Simulation summary

1. bond scission step CoCl$_2$* → CoCl* + Cl* on the Al/Co-terminated (110) facet of CoAl decorated with Al adatoms at 14.3 nm⁻², 0.91 nm² of surface per periodic cell: harmonic transition-state theory on optB88-vdW//rev-vdW-DF2 (remark: the same calculation in rev-vdW-DF2 missed its lab check on clean surfaces' barriers) log10 γ at 300 °C, γ = reaction probability per gas-surface collision 0.0
2. reaction Co(iPr-amd)2* → Co(CH3CH(CH2)NC(CH3)NCH(CH3)CH3)(iPr-amd)* + H* on Co/Si-terminated CoSi(100) precovered with 10.2 H per nm², 1.56 nm² cell, iPr-amd: N,N'-diisopropylacetamidinate: harmonic transition-state theory on RPBE//rev-vdW-DF2 (remark: may be too fast, as any rise to the separated fragments isn't counted; may be bound too weakly, as this method favours another spin) log10 γ (reaction probability per gas-phase collision with the surface, no blocking by the layer, 300 °C) -38.0
3. *HCOOH → *HCOO + *H on Mo(321) predosed with chlorine to 7.2 atoms nm⁻², 1.11 nm² of surface per periodic cell: harmonic transition-state theory on optB88-vdW//rev-vdW-DF2 (remark: the same calculation in rev-vdW-DF2 missed its lab check on clean surfaces' barriers; any barrier to entering the layer is left out) log10 γ (reaction probability per gas-phase collision with the surface, no blocking by the layer, 300 °C) 0.0
4. the reaction SiHCl3* → SiCl3* + H* on Si-terminated NiSi2(111) precovered with 7.8 CO per nm², 1.15 nm² cell: harmonic transition-state theory on r2SCAN+rVV10//rev-vdW-DF2 (remark: the same calculation in rev-vdW-DF2 missed its lab check on clean surfaces' barriers; the layer has a lower arrangement that the search missed; counts from the reactant's rearranged layer; the top may be too high, as its layer is in a higher form than the reactant's; the layer is metastable; only an estimate, as no saddle converged; may be too fast, as any rise to the separated fragments isn't counted) log10 γ (reaction probability per gas-phase collision with the surface, no blocking by the layer, 300 °C) -15.1